Calculated properties

Crystal	Symmetry	Case	Method	Remark	Surface energy [J/m2]
FeSeS	P21/c	(010) surface, 8.3 Å film	PBEsol+U	doubtful: it includes the strain energy of another functional's geometry	1.14
VMo4	C2/m	(010) surface, 6.6 Å film	MACE-MPA-0 (machine-learned potential)	-	2.93
Au1 Cu5 Sn6	P-31m	(11-20)-oriented surface, 10.8 Å thick film	r2SCAN	-	0.82
Au1 Ga1 S2	R-3m	(11-20)-oriented surface, 5.4 Å thick film	r2SCAN	doubtful: the cell's symmetry or starting geometry may have kept it from a lower structure	0.45
Hg3 S2 Te1	Cc	(010)-oriented surface, 6.5 Å thick film	MS-PBEl	doubtful: it includes the strain energy of another functional's geometry	0.08
La3 Sb1	Pm-3m	(111)-oriented surface, 8.5 Å thick film	PET-OMAD-S (machine-learned potential)	-	0.59
Au2 Rb2 Se1 Te1	Amm2	(010)-oriented surface, 10.5 Å thick film	r2SCAN	doubtful: the cells may differ in a second way, such as a distortion that only some of them made, so their differences needn't come from the stated change	0.16
Al1 Hf4 P1	I422	(100)-oriented surface, 16.3 Å thick film	r2SCAN	-	2.50
SrAg2InGa	Imm2	(010) surface, 4.5 Å film	rMS-RPBEl	doubtful: it includes the strain energy of another functional's geometry	0.71
C2 Si1 Ti1	P-4m2	(100)-oriented surface, 11.1 Å thick film	PBEsol	-	2.09
Al5 Ni2 Ti1	I4/mmm	(100)-oriented surface, 9.8 Å thick film	r2SCAN+rVV10	-	2.11
Fe5 Sn1	C2/m	(010)-oriented surface, 8.2 Å thick film	r2SCAN	-	1.83
Au2 Pd5 Te1	I4/mmm	(100)-oriented surface, 4.1 Å thick film	HSE06	doubtful: it includes the strain energy of another functional's geometry	1.07
Ag3 Pd1 Sc4	P4/mmm	(110)-oriented surface, 7.1 Å thick film	HSE03	doubtful: it includes the strain energy of another functional's geometry	1.22
Bi1 Sb1 Sc2	Pbcm	(010)-oriented surface, 3.6 Å thick film	PET-OMat-S (machine-learned potential)	-	0.64
Cr1 Mo4 V8	C2/m	(001)-oriented surface, 9.1 Å thick film	SevenNet-l3i5 (machine-learned potential)	-	3.12